DFT results

r2SCAN+rVV10 predicts that CdHgTe$_{2}$ (P$\bar{4}$m2, #115) has a bulk over shear modulus of 3.19, a longitudinal sound speed of 2.99 km/s, a transverse sound speed of 1.41 km/s, a mean sound speed of 1.58 km/s, a Debye temperature of 144 K and a minimum lattice thermal conductivity of 0.30 W/(m K).
r2SCAN+U predicts that TiCrYO$_{5}$ (Pbam, #55) has a largest spin moment within a sphere of 2.36 μB and a best other order less best altermagnet of -20 meV per magnetic atom.
r²SCAN gives In$_{4}$Rh (P4/mmm, #123) a mean Bader basin volume (Rh) of 21.8 Å³ and a mean Bader basin volume (In) of 24.9 Å³.
HSE06 predicts that K$_{2}$FeP$_{2}$O$_{8}$ (P$\bar{3}$, #147) has a calculated band gap of 0.5 eV.
r2SCAN+rVV10 gives La4CBiSb (Cmcm) a states at the Fermi level per eV per atom of its element (La 5d) of 0.75, a states at the Fermi level per eV per atom of its element (La 4f) of 0.083, a states at the Fermi level per eV per atom of its element (C 2p) of 0.13, a states at the Fermi level per eV per atom of its element (Bi 6s) of 0.004, a states at the Fermi level per eV per atom of its element (Bi 6p) of 0.089 and a states at the Fermi level per eV per atom of its element (Sb 5s) of 0.005.
r2SCAN+rVV10 predicts that the 237Np Mössbauer effect in NpSc$_{3}$Tl$_{4}$Se$_{8}$ (R$\bar{3}$m, #166) has an isomer shift against NpAl2 (Np) of 18 mm/s.
r²SCAN predicts that FeMnZr (Amm2, #38) has a magnetisation of 0.72 T and a spin polarisation at Fermi level of 10 %.
r2SCAN+rVV10 predicts that Gd(OH)2Cl (Pnma) has a mean Bader charge (Gd) of 2.22 e, a mean Bader charge (O) of -1.31 e, a mean Bader charge (H) of 0.59 e and a mean Bader charge (Cl) of -0.77 e.
r2SCAN+rVV10 gives SnCeCl$_{6}$ (P$\bar{3}$1c, #163) a field gradient Vzz (Sn) of -0.34 ×10²¹ V/m², a field gradient's asymmetry (Sn) of 0.00, a field gradient Vzz (Cl) of 8.32 ×10²¹ V/m², a field gradient's asymmetry (Cl) of 0.35, a quadrupole coupling size (Cl) of 16.4 MHz and a highest NQR line (Cl) of 8.38 MHz.
r2SCAN+rVV10 gives PdI₂Br (Pmmn, no. 59) an absorption of a small sphere in water (400 to 700 nm) of 43 μm²/μm³ and an absorption of a small sphere in water (700 to 1350 nm) of 7.6 μm²/μm³.
r²SCAN gives CuPtNi$_{2}$Sc$_{4}$ (R$\bar{3}$m, #166) a mean Bader basin volume (Sc) of 10.8 Å³, a mean Bader basin volume (Ni) of 20.3 Å³, a mean Bader basin volume (Pt) of 27.2 Å³ and a mean Bader basin volume (Cu) of 20.8 Å³.
r²SCAN predicts that IrRh$_{2}$MnS$_{8}$ (P2/m, #10) has a states at the Fermi level per eV per atom of its element (Mn 3d) of 0.66, a states at the Fermi level per eV per atom of its element (Rh 4d) of 0.61, a states at the Fermi level per eV per atom of its element (Ir 5d) of 0.40 and a states at the Fermi level per eV per atom of its element (S 3p) of 0.39.